Compound  Symmetry  Theory  Result
hexagonal potassium hexafluorosilicate  P6_3mc, no. 186  r²SCAN  principal component of the electric field gradient at the silicon site 0.104 ×10²¹ V/m²; EFG asymmetry (Si) 0.00
Al2InRh5Y2  P4/mbm, no. 127  r²SCAN  principal component of the electric field gradient at the aluminum site -1.27 ×10²¹ V/m²; EFG asymmetry (Al) 0.35; unsigned quadrupole coupling constant (QCC) of Al 4.51 MHz; position of the highest-frequency peak in the aluminum NQR spectrum 1.32 MHz
Sc4SnC2Sb  P-6m2  r²SCAN  principal component of the electric field gradient at the tin site -37.0 ×10²¹ V/m²; EFG asymmetry (Sn) 0.00; principal component of the electric field gradient at the carbon site 0.46 ×10²¹ V/m²; EFG asymmetry (C) 0.00; principal component of the electric field gradient at the antimony site -34.9 ×10²¹ V/m²; EFG asymmetry (Sb) 0.00
As3LaMg3  P6_3/mmc, no. 194  r2SCAN+rVV10  principal component of the electric field gradient at the lanthanum site 1.92 ×10²¹ V/m²; EFG asymmetry (La) 0.00; unsigned quadrupole coupling constant (QCC) of La 9.54 MHz; position of the highest-frequency peak in the lanthanum NQR spectrum 2.05 MHz
Mn(CO3)2 (manganese(IV) carbonate)  P2_1/c, no. 14  r2SCAN+U  principal component of the electric field gradient at the manganese site -0.47 ×10²¹ V/m²; EFG asymmetry (Mn) 0.96; unsigned quadrupole coupling constant (QCC) of Mn 3.72 MHz; position of the highest-frequency peak in the manganese NQR spectrum 0.991 MHz; principal component of the electric field gradient at the carbon site 2.63 ×10²¹ V/m²; EFG asymmetry (C) 0.05
SrLa5As6  C2/m  r2SCAN+rVV10  principal component of the electric field gradient at the strontium site 0.18 ×10²¹ V/m²; EFG asymmetry (Sr) 0.31; unsigned quadrupole coupling constant (QCC) of Sr 1.35 MHz; position of the highest-frequency peak in the strontium NQR spectrum 0.222 MHz
ClI6Nb3Se  P3m1, no. 156  r2SCAN+rVV10  principal component of the electric field gradient at the niobium site -6.95 ×10²¹ V/m²; EFG asymmetry (Nb) 0.02; unsigned quadrupole coupling constant (QCC) of Nb 53.7 MHz; position of the highest-frequency peak in the niobium NQR spectrum 8.96 MHz; principal component of the electric field gradient at the selenium site -3.01 ×10²¹ V/m²; EFG asymmetry (Se) 0.00
Ti2MnNiPt2Al2  P-4m2  r²SCAN  principal component of the electric field gradient at the titanium site -0.72 ×10²¹ V/m²; EFG asymmetry (Ti) 0.97; unsigned quadrupole coupling constant (QCC) of Ti 4.29 MHz; position of the highest-frequency peak in the titanium NQR spectrum 0.826 MHz; principal component of the electric field gradient at the manganese site 0.00 ×10²¹ V/m²; principal component of the electric field gradient at the nickel site -0.07 ×10²¹ V/m²
AlBiIn2Se6  C2/c, no. 15  r2SCAN+rVV10  principal component of the electric field gradient at the bismuth site -9.71 ×10²¹ V/m²; EFG asymmetry (Bi) 0.74; unsigned quadrupole coupling constant (QCC) of Bi 99.1 MHz; position of the highest-frequency peak in the bismuth NQR spectrum 15.8 MHz; principal component of the electric field gradient at the indium site -12.9 ×10²¹ V/m²; EFG asymmetry (In) 0.56
MgSn2SrZn  I-4m2, no. 119  r²SCAN  principal component of the electric field gradient at the tin site -17.0 ×10²¹ V/m²; EFG asymmetry (Sn) 0.77
AlNi4Y4  C2/m, no. 12  r²SCAN  principal component of the electric field gradient at the aluminum site 2.13 ×10²¹ V/m²; EFG asymmetry (Al) 0.60; unsigned quadrupole coupling constant (QCC) of Al 7.56 MHz; position of the highest-frequency peak in the aluminum NQR spectrum 2.14 MHz
F8HgLi2Na  P2/m, no. 10  r²SCAN  principal component of the electric field gradient at the sodium site -1.21 ×10²¹ V/m²; EFG asymmetry (Na) 0.83; unsigned quadrupole coupling constant (QCC) of Na 3.05 MHz; position of the highest-frequency peak in the sodium NQR spectrum 1.69 MHz; principal component of the electric field gradient at the lithium site 0.077 ×10²¹ V/m²; EFG asymmetry (Li) 0.01
Be2F6KNa  C2/c, no. 15  r²SCAN  principal component of the electric field gradient at the potassium site 1.27 ×10²¹ V/m²; EFG asymmetry (K) 0.24; unsigned quadrupole coupling constant (QCC) of K 1.86 MHz; position of the highest-frequency peak in the potassium NQR spectrum 0.937 MHz; principal component of the electric field gradient at the sodium site 1.11 ×10²¹ V/m²; EFG asymmetry (Na) 0.12
SnZn2  Cmcm, no. 63  r²SCAN  principal component of the electric field gradient at the tin site -7.49 ×10²¹ V/m²; EFG asymmetry (Sn) 0.46
Li2BaGeSe2S2  C2  r²SCAN  principal component of the electric field gradient at the selenium site 32.5 ×10²¹ V/m²; EFG asymmetry (Se) 0.07; principal component of the electric field gradient at the sulfur site 14.2 ×10²¹ V/m²; EFG asymmetry (S) 0.04; unsigned quadrupole coupling constant (QCC) of S 23.9 MHz; position of the highest-frequency peak in the sulfur NQR spectrum 11.9 MHz
Ir4Si3Sr  P4/mmm, no. 123  r²SCAN  principal component of the electric field gradient at the strontium site -7.17 ×10²¹ V/m²; EFG asymmetry (Sr) 0.00; unsigned quadrupole coupling constant (QCC) of Sr 52.9 MHz; position of the highest-frequency peak in the strontium NQR spectrum 8.81 MHz
CaGa3Pd2  P6/mmm, no. 191  r²SCAN  principal component of the electric field gradient at the calcium site 2.89 ×10²¹ V/m²; EFG asymmetry (Ca) 0.00; unsigned quadrupole coupling constant (QCC) of Ca 2.85 MHz; position of the highest-frequency peak in the calcium NQR spectrum 0.610 MHz; principal component of the electric field gradient at the gallium site -7.72 ×10²¹ V/m²; EFG asymmetry (Ga) 0.48
AgIn2Y2  Amm2, no. 38  r²SCAN  principal component of the electric field gradient at the silver site 13.5 ×10²¹ V/m²; EFG asymmetry (Ag) 0.27
C26H10F2N4Se2  P-1, no. 2  r2SCAN+rVV10  principal component of the electric field gradient at the selenium site -45.4 ×10²¹ V/m²; EFG asymmetry (Se) 0.75; principal component of the electric field gradient at the fluorine site 27.5 ×10²¹ V/m²; EFG asymmetry (F) 0.20
Cr3RhP4  Pm  r²SCAN  principal component of the electric field gradient at the rhodium site -1.95 ×10²¹ V/m²; EFG asymmetry (Rh) 0.00
BiFO2Sn  P2_1/m, no. 11  r²SCAN  principal component of the electric field gradient at the fluorine site -3.97 ×10²¹ V/m²; EFG asymmetry (F) 0.28
Fe4OF6  C2/c  r2SCAN+U  principal component of the electric field gradient at the oxygen site 0.60 ×10²¹ V/m²; EFG asymmetry (O) 0.92; unsigned quadrupole coupling constant (QCC) of O 0.368 MHz; position of the highest-frequency peak in the oxygen NQR spectrum 0.099 MHz
CoNi6Ta  P4/mmm, no. 123  r²SCAN  principal component of the electric field gradient at the tantalum site -6.46 ×10²¹ V/m²; EFG asymmetry (Ta) 0.11; unsigned quadrupole coupling constant (QCC) of Ta 495 MHz; position of the highest-frequency peak in the tantalum NQR spectrum 106 MHz; principal component of the electric field gradient at the cobalt site -3.98 ×10²¹ V/m²; EFG asymmetry (Co) 0.24
AgLa7Mn8O23  Amm2, no. 38  r2SCAN+U  principal component of the electric field gradient at the silver site 5.31 ×10²¹ V/m²; EFG asymmetry (Ag) 0.23